Formula, Functional, Remark, Binding energy of the free neutral atom to the sheet (positive if bound) [eV]
an adatom of Y on free-standing monolayer 2H-MoS2, DFT-HSE06, the same atoms are lower as another defect; not checked against measurements, 2.04
substrate-free 1L 2H-WS2 with one Na adatom, DFT-HSE06, depends on the cell's size; not checked against measurements, 0.80
H interstitial inside the layer of free-standing monolayer 2H-WSe2, rev-vdW-DF2, not checked against measurements, 1.06
substrate-free 1L 2H-MoSe2 with one Ru adatom, r²SCAN+rVV10, the same atoms are lower as another defect; not checked against measurements, 2.47
free-standing h-BN monolayer with an Pt adatom, r²SCAN+rVV10, not checked against measurements, 1.71
Cr interstitial inside the layer of free-standing monolayer 2H-MoTe2, DFT-HSE06, not checked against measurements, 1.06